Calculated properties

thermal ALD of MoSi2 on Si-terminated tetragonal MoSi2(112) from MoO2Cl2, then SiCl4, then H2, doses: 10 Pa for 2 s then 100 Pa for 10 s then 100 Pa for 10 s, with 5 s purges by a mean-field microkinetic model on RPBE//rev-vdW-DF2 (worse than guessing on published processes) (remark: this model missed its lab check; some by-products' volatility is assumed; saturation is unsure, as dense layers rebuild the surface; no growth of MoSi2, with solid SiO2 favoured; that may be false, as this functional puts deposition too far uphill) → net Mo deposition per ALD cycle at 200 °C 0.00 atoms/nm², net Si deposition per ALD cycle at 200 °C 0.00 atoms/nm², net Mo deposition per ALD cycle at 400 °C 0.00 atoms/nm², net Si deposition per ALD cycle at 400 °C -0.010 atoms/nm²
thermal ALD process for Mo2N with a MoF6 dose, then a (CH3)2NNH2 dose, on Mo/N-terminated β-Mo2N(001), doses: 10 Pa for 2 s then 100 Pa for 10 s, with 5 s purges by a mean-field microkinetic model on optB88-vdW//rev-vdW-DF2 (worse than guessing on published processes) (remark: this model missed its lab check; the model lacks some of a nitride's states, so a lack of growth may be false; no growth of Mo2N, with solid MoF3 favoured; that may be false, as this functional puts deposition too far uphill) → net Mo deposition per ALD cycle at 400 °C 0.00 atoms/nm², net N deposition per ALD cycle at 400 °C 0.00 atoms/nm²